Calculated properties

r2SCAN run on SrAuAs (P63/mmc) finished: formation energy per atom = -1.06 eV/atom
HSE06 run on Li2ThF6 (Fm-3m) finished: calculated direct gap Eg^dir = 7.64 eV, ρ = 6.24 g/cm^3
PBEsol run on C15 Laves phase V2Ta finished: resistivity of a square wire of width 8 nm at 300 K = 93.6 micro-ohm cm
r2SCAN+rVV10 run on SiOF2 (Cmcm, no. 63) finished: ρ = 2.66 g/cm^3, cohesive energy (E_coh) = 5.65 eV/atom
r2SCAN run on Na2PdH4 (I4/mmm) finished: formation energy per atom = -0.31 eV/atom
PBEsol run on Ni3Si6As2P7 (Imm2, no. 44) finished: average linear CTE at 300 K from full quasi-harmonic PBEsol calculations = 2.9 ppm/°C, proportion of the expansion from γ > 0 modes offset by γ < 0 modes at 300 K in PBEsol = 49 %
r2SCAN+rVV10 run on Ac2O2Te (Amm2, no. 38) finished: net magnetic moment μ = 0.00 μB per atom
r2SCAN run on ScMgKTe3 (Cmcm, no. 63) finished: ρ = 4.14 g/cm^3, formation energy ΔEcp relative to the most competing phases = 37 meV/atom, cohesive energy (E_coh) = 3.54 eV/atom
a learned potential, harmonic, on a structure that the potential relaxed and DFT didn't run on Zn3Ni2Y (P6/mmm, no. 191), element: Y finished: lowest zone-center optical phonon frequency (MLIP, imaginary shown as negative) = 93 cm⁻¹, highest Γ-point phonon frequency without LO-TO splitting (machine-learning potential) = 282 cm⁻¹, phonon ω_min over cell-doubling q (ML potential, < 0 if imaginary) = 76 cm⁻¹, most negative phonon frequency (MLIP, 0 if no imaginary modes) = 0 cm⁻¹, maximum phonon frequency (machine-learning potential) = 302 cm⁻¹, average phonon frequency from a machine-learning interatomic potential = 156 cm⁻¹
r2SCAN run on NbTiSr2O5S (P4mm, no. 99) finished: smallest principal value of ħω_p = 2.78 eV, integrated solar absorptance A_sol of an optically flat surface = 70 %, negative of the ratio of the real to the imaginary part of the permittivity at 633 nm = 0.00, reflectivity R(λ = 633 nm) = 7 %, T_vis (daylight, 10 nm thick film) = 93 %, 633 nm reflectivity contrast between light polarizations = 4 points
r2SCAN run on ZnBaSi (P63/mmc, no. 194) finished: formation energy per atom = -0.47 eV/atom
r2SCAN+rVV10 run on Ir2Sn3Te3 (R-3, no. 148) finished: net magnetic moment μ = 0.00 μB per atom